Calculated properties

chalcopyrite silver selenogallate by r2SCAN -> electron-phonon contribution to the band gap temperature coefficient at 300 K (fixed lattice) -0.01 meV/K, zero-point vibrational correction to the bandgap without lattice expansion -36 meV, electron-phonon renormalization of the band gap at 300 K (fixed lattice) -24 meV
PtGeSe (Pca2_1, No. 29) by r2SCAN -> electron-phonon contribution to the band gap temperature coefficient at 300 K (fixed lattice) -0.25 meV/K, zero-point vibrational correction to the bandgap without lattice expansion -38 meV, electron-phonon renormalization of the band gap at 300 K (fixed lattice) -91 meV
GaAlSb2 (P-4m2) by r2SCAN -> electron-phonon contribution to the band gap temperature coefficient at 300 K (fixed lattice) -0.28 meV/K, zero-point vibrational correction to the bandgap without lattice expansion -31 meV, electron-phonon renormalization of the band gap at 300 K (fixed lattice) -95 meV
MgCdTeSe (R3m, No. 160) by r2SCAN -> temperature derivative of the energy gap at 300 K -0.58 meV/K, band gap ZPR -79 meV, band-gap renormalisation ΔE_g at T = 300 K -216 meV, change in band gap from 0 to 300 K -137 meV, average electronic dielectric constant 5.70
MgGaAlTe3Se (P1) by r2SCAN -> temperature derivative of the energy gap at 300 K -0.60 meV/K, band gap ZPR -86 meV, band-gap renormalisation ΔE_g at T = 300 K -220 meV, change in band gap from 0 to 300 K -134 meV, average electronic dielectric constant 6.70
hexagonal delafossite YCuO2 by r2SCAN -> electron-phonon contribution to the band gap temperature coefficient at 300 K (fixed lattice) -0.64 meV/K, zero-point vibrational correction to the bandgap without lattice expansion -304 meV, electron-phonon renormalization of the band gap at 300 K (fixed lattice) -432 meV
thortveitite-type indium pyrosilicate by r2SCAN -> temperature derivative of the energy gap at 300 K -1.11 meV/K, band gap ZPR -698 meV, band-gap renormalisation ΔE_g at T = 300 K -887 meV, change in band gap from 0 to 300 K -189 meV, average electronic dielectric constant 3.20
MgCdO2 (R-3m, No. 166) by r2SCAN -> thermal-expansion term (dE_g/dT)_TE at 300 K -0.18 meV/K, band gap shift due to zero-point lattice expansion -41 meV, thermal expansion (TE) correction to the static-lattice bandgap at 300 K -71 meV